First-principles data

HSE06 run on NbRh2Zn (Fmmm) finished: D(E) averaged from about 0.4 eV below to about 0.4 eV above E_F = 0.288 states/eV per atom
r2SCAN run on Cu4Sn (I4/m, #87) finished: D(E) averaged from about 0.4 eV below to about 0.4 eV above E_F = 0.248 states/eV per atom, largest normal-mode wavenumber at the simulation cell's Brillouin-zone center = 205.8 cm-1
MS0 run on AlCd (P-6m2, #187), 1 + 1 superlattice finished: D(E) averaged from about 0.4 eV below to about 0.4 eV above E_F = 0.395 states/eV per atom
HSE06 run on La3Ni2Au2 (C2/m) finished: D(E) averaged from about 0.4 eV below to about 0.4 eV above E_F = 0.571 states/eV per atom
PBEsol run on Si5C3Sn2 (Imm2) finished: D(E) averaged from about 0.4 eV below to about 0.4 eV above E_F = 0.260 states/eV per atom, largest normal-mode wavenumber at the simulation cell's Brillouin-zone center = 880.6 cm-1
WC run on A15 AuNb3 finished: D(E) averaged from about 0.4 eV below to about 0.4 eV above E_F = 1.167 states/eV per atom
HSE12 run on Hf3V3C5N (P4/mmm) finished: D(E) averaged from about 0.4 eV below to about 0.4 eV above E_F = 0.193 states/eV per atom, largest on-site spin moment = 1.209 Bohr magnetons
r2SCAN run on pyrite-type PtSb2 (Pa-3), -0.75% biaxial strain in the (001) plane finished: D(E) averaged from about 0.4 eV below to about 0.4 eV above E_F = 0.133 states/eV per atom, strain-induced change in total energy = 2.202 meV atom⁻¹, mean in-plane stress (negative in compression) = -2.114 GPa
optB88-vdW run on Sr2PdPtSn6 (Amm2) finished: D(E) averaged from about 0.4 eV below to about 0.4 eV above E_F = 0.382 states/eV per atom, ΔH_mix relative to SrPdSn3 (I4mm) and SrPtSn3 (I4mm) = 0.391 meV atom⁻¹
PBEsol run on AlB3Ga2N2Sb4 (Cm, #8), on the lattice of Ga2AlB3N2As4 finished: D(E) averaged from about 0.4 eV below to about 0.4 eV above E_F = 0.317 states/eV per atom
PBEsol run on Pb5Pt6Sn (R32, #155), -2.25% biaxial strain in the (0001) plane finished: D(E) averaged from about 0.4 eV below to about 0.4 eV above E_F = 0.448 states/eV per atom, strain-induced change in total energy = 14.82 meV atom⁻¹, mean in-plane stress (negative in compression) = -4.949 GPa
HSE06 run on AlRh2Sc (Immm, #71) finished: D(E) averaged from about 0.4 eV below to about 0.4 eV above E_F = 0.126 states/eV per atom